Simulation summary

According to LAK on r2SCAN geometries, an O atom (of a hydroxyl; neighbours Zn at 2.00 Å (which has 5 O), Zn at 2.07 Å (4 O), In at 2.16 Å (6 O); H at 0.994 Å; 0.99 Å from the defect) at interstitial H (charge +1; as a hydroxyl; nearest metals Zn at 2.3 Å, Zn at 2.4 Å, Zn at 2.5 Å, In at 2.5 Å and In at 2.7 Å) in amorphous InGaZnO4 (remark: such values missed their lab check; a learned potential made the glass) has a ¹⁷O QCC (C_Q) of -4.43 MHz and a η (EFG) of 0.16.